DFT results

According to r²SCAN, a niobium dopant on a germanium site in chalcopyrite CdGeP₂ (1 in 8) has a net spin moment of the cell of 1 μB and a largest spin moment on one atom of 0.558 μB.

At the r²SCAN level, a neutral vacant bromine site in cubic Cs₂PoBr₆ in Fm3̄m (36-atom cell) shows a net spin moment of the cell of 1 μB and a largest spin moment on one atom of 0.370 μB.

At the OFR2 level, a magnesium dopant on a niobium site in rhombohedral KNbO₃ in R3m (25% Mg) shows a net spin moment of the cell of 3 μB and a largest spin moment on one atom of 0.669 μB.

According to r²SCAN+D3(BJ), a neutral Ga vacancy (next to 1 Ga, 2 S and 1 Se) in In2Ga2SSe3 in Pm (32-atom cell) (remark: doubtful: the moment doesn't fit the electron count, so bands are partly filled on this k-mesh) has a net spin moment of the cell of 0.852 μB and a largest spin moment on one atom of 0.126 μB.

At the r²SCAN level, a cobalt dopant on a copper site in stannite-type Cu₂CdSnTe₄ (1 in 8) (remark: doubtful: the moment doesn't fit the electron count, so bands are partly filled on this k-mesh) shows a net spin moment of the cell of 2.37 μB and a largest spin moment on one atom of 2.154 μB.

According to r²SCAN, a neutral vacant potassium site (site 1 of 2) in monoclinic K₂SrThS₄ in P2/m (48-atom cell) (remark: doubtful) has a net spin moment of the cell of 0.443 μB and a largest spin moment on one atom of 0.111 μB.

According to AM05, an indium dopant on a germanium site in orthorhombic Ge₂N₂O in Cmc2₁ (1 in 16) has a net spin moment of the cell of 0.997 μB and a largest spin moment on one atom of 0.185 μB.

At the DSH level, a neutral vacant phosphorus site (site 2 of 7) in monoclinic In₇AlP₇As in Pm (32-atom cell) (remark: doubtful) shows a net spin moment of the cell of 0.000 μB and a largest spin moment on one atom of 0.000 μB.

According to GGA-PBEsol, a chlorine dopant on a sulfur site (next to 2 Cu and 1 V) in orthorhombic RbCu₂VS₄ in Ama2 (1 in 16) has a net spin moment of the cell of 1 μB and a largest spin moment on one atom of 0.774 μB.

According to r²SCAN+rVV10, Sb substituting for Po in PoO2 in Fm-3m (1 in 16) has a net spin moment of the cell of 1 μB and a largest spin moment on one atom of 0.244 μB.

According to r²SCAN+rVV10, a tungsten dopant on a silicon site in monoclinic In₂Si₂O₇ in C2/m (25% W) has a net spin moment of the cell of 1.969 μB and a largest spin moment on one atom of 0.864 μB.

At the r²SCAN level, a germanium dopant on an iodine site in orthorhombic KIO₂F₂ in Pca2₁ (1 in 4) shows a net spin moment of the cell of 1 μB and a largest spin moment on one atom of 0.315 μB.